First-principles data

trigonal RbPbGaF6 (space group P312) by r2SCAN -> volume 19 A^3/atom
monoclinic Ag2MgP2S6 (space group C2/c) by r2SCAN -> volume 22 A^3/atom
tetragonal Ni6AlSn (space group P4/mmm) by r2SCAN -> volume 12 A^3/atom
tetragonal LaNiRhSnSb (space group P4/nmm) by r2SCAN -> volume 21 A^3/atom
monoclinic C8H12O6P2 (space group P2_1/c) by r2SCAN+rVV10 -> volume 9 A^3/atom
tetragonal Zr2NbGa (space group P4/mmm) by r2SCAN -> volume 19 A^3/atom
monoclinic Sc2PuBr6 (space group C2/m) by r2SCAN+rVV10 -> volume 28 A^3/atom
monoclinic InSn3Cl7 (space group C2/m) by r2SCAN+rVV10 -> volume 28 A^3/atom